Computed values

Task: estimate the optB88-vdW result for AlBi3Mo4N12 (C2) (remark: doubtful: it includes the strain energy of another functional's geometry).
Answer: E_form -0.3 eV per atom

Q: What does PET-OMat-S (machine-learned potential) give for the tantalum cobalt germanide TaCo4Ge6 (I-42m)?
A: The polycrystalline shear modulus in the Voigt-Reuss-Hill approximation is 65.11 GPa, the isotropic Young's modulus in the Voigt–Reuss–Hill (VRH) scheme is 169.3 GPa, the elastic modulus C11 is 242.5 GPa, the elastic modulus C12 is 87.07 GPa, the elastic modulus C13 is 85.16 GPa and the elastic modulus C33 is 272.3 GPa.